Simulation summary

With rev-vdW-DF2, we obtain for RuO$_{2}$ on CO/Ru(0001) at a precoverage of 3.9 CO/nm² (periodic surface cell of 1.02 square nanometres) a shortest bond from adsorbate Ru to surface Ru of 2.35 Å, a shortest bond from adsorbate O to surface Ru of 1.98 Å and a longest Ru-O bond length within the adsorbate of 1.87 Å.